Task: estimate the r2SCAN meta-GGA result for B trapped at a vacancy of Si in Ni2Si [Pnma] (B next to 9 Ni).
Answer: vibrational energy ħω of B in the fixed host (lowest of three modes) 33 meV, vibrational energy ħω of B in the fixed host (middle of three modes) 45 meV and vibrational energy ħω of B in the fixed host (highest of three modes) 55 meV